Crystal & Symmetry & Theory & Bulk modulus B [GPa] \\
\hline
Au6AgSn8 & R-3, no. 148 & PBEsol & 75 \\
Ca2Pd6Sb & C2/m & PET-MAD-S 1.6 (machine-learned potential) & 103 \\
MgZr2Ti & P4/mmm, no. 123 & EAM (force field) & 102 \\
In2Al5P4Sb3 & Cm, no. 8 & PBEsol & 65 \\
Ti3VFe4 & P4/mmm, no. 123 & MACE-MPA-0 (machine-learned potential) & 172 \\
Hf5ZrB3N2 & P1, no. 1 & PET-OMat-S (machine-learned potential) & 175 \\
Na2TeI6 & R-3, no. 148 & r2SCAN+D3(BJ) & 12 \\
MgHgS2 & Pmn21, no. 31 & r2SCAN & 59 \\